Simulation summary

Compound, System, Method, Remark, Result
amorphous ternary oxide containing gallium and zinc in a mole ratio of 2 to 1, "O atom (bonded to 1 Ga and 2 Zn; to 1 Ga and 3 Zn without the defect; 3.00 Å from the defect) at an O vacancy with one H 2.5 Å away (charge -1; as H on metal; the missing O was bonded to 2 Ga and 2 Zn; the metals nearest to the vacant site are Zn at 1.6 Å, Ga at 2.1 Å, Ga at 2.2 Å, Zn at 2.4 Å and Ga at 3.6 Å)", LAK on r²SCAN geometries, such values missed their lab check; a learned potential made the glass; metals trap two of the electrons, ¹⁷O quadrupole coupling C_Q (eQV_zz/h) 3.97 MHz
amorphous Ga2O3, "O atom (bonded to 3 Ga; 2.67 Å from the defect) at an O vacancy holding one H (charge -1; as H on metal; the missing O was bonded to 3 Ga; nearest metals Ga at 1.4 Å, Ga at 1.5 Å, Ga at 2.6 Å, Ga at 2.8 Å and Ga at 3.4 Å)", HSE06 on r²SCAN geometries, such values missed their lab check; a learned potential made the glass; the structure isn't a minimum in HSE06; metals trap two of the electrons, ¹⁷O quadrupole coupling C_Q (eQV_zz/h) 5.70 MHz
amorphous ternary oxide containing indium and zinc in a mole ratio of 2 to 1, "O atom (bonded to 4 In; 3.16 Å from the defect) at interstitial H (charge +1; as a hydroxyl; nearest metals Zn at 2.4 Å, In at 2.5 Å, Zn at 2.5 Å, In at 2.9 Å and Zn at 3.1 Å)", LAK on r²SCAN geometries, such values missed their lab check; a learned potential made the glass, ¹⁷O quadrupole coupling C_Q (eQV_zz/h) -1.50 MHz
amorphous ternary oxide containing gallium and zinc in a mole ratio of 5 to 1, "O atom (bonded to 2 Ga and 1 Zn; 2.39 Å from the defect) at an O vacancy with one H 2.2 Å away (charge -1; as H on metal; the missing O was bonded to 2 Ga and 1 Zn; the metals nearest to the vacant site are Ga at 1.4 Å, Ga at 1.6 Å, Zn at 2.4 Å, Ga at 2.7 Å and Zn at 3.1 Å)", LAK on r²SCAN geometries, such values missed their lab check; a learned potential made the glass; metals trap two of the electrons, ¹⁷O quadrupole coupling C_Q (eQV_zz/h) 5.30 MHz
amorphous ternary oxide containing indium and gallium in a mole ratio of 1 to 2, "O atom (bonded to 1 In and 2 Ga; 2.25 Å from the defect) at interstitial H (charge +1; as a hydroxyl; nearest metals Ga at 2.4 Å, Ga at 2.5 Å, In at 3.0 Å, Ga at 3.2 Å and Ga at 3.3 Å)", LAK on r²SCAN geometries, such values missed their lab check; a learned potential made the glass; includes a lasting rearrangement of the glass, ¹⁷O quadrupole coupling C_Q (eQV_zz/h) 5.89 MHz
"amorphous multicomponent oxide with In, Ga and Zn cations in a mole ratio of 2:3:1", "O atom (bonded to 3 In and 1 Zn; 3.75 Å from the defect) at an O vacancy with one H 6.0 Å away (charge -1; as H on metal; the missing O was bonded to 1 In and 2 Ga; the metals nearest to the vacant site are In at 2.0 Å, Zn at 2.3 Å, Ga at 2.5 Å, Ga at 3.0 Å and In at 3.1 Å)", HSE06 on r²SCAN geometries, "such values missed their lab check; a learned potential made the glass; it may ionize in a larger cell; metals trap two of the electrons, and in HSE06 such forms are almost never as stable as charge +1", ¹⁷O quadrupole coupling C_Q (eQV_zz/h) -2.74 MHz
"amorphous multicomponent oxide with In, Ga and Zn cations in a mole ratio of 2:1:3", "O atom (neighbours Zn at 1.89 Å (which has 4 O), Zn at 1.96 Å (5 O), Zn at 2.09 Å (5 O), In at 2.12 Å (4 O); 2.89 Å from the defect) at interstitial H (charge -1; as H on metal; nearest metals In at 1.8 Å, Zn at 2.4 Å, Zn at 2.5 Å, In at 2.8 Å and Zn at 3.0 Å)", LAK on r²SCAN geometries, such values missed their lab check; a learned potential made the glass; usually not the lowest form at this charge, ¹⁷O quadrupole coupling C_Q (eQV_zz/h) 1.40 MHz; quadrupolar asymmetry 0.70
"amorphous multicomponent oxide with In, Ga and Zn cations in a mole ratio of 10:1:1", "O atom (bonded to 4 In at 2.04 to 2.24 Å), quenched, defect-free, sample ID 6", r²SCAN with semicore states, such values missed their lab check; a learned potential made the glass, ¹⁷O quadrupole coupling C_Q (eQV_zz/h) -1.35 MHz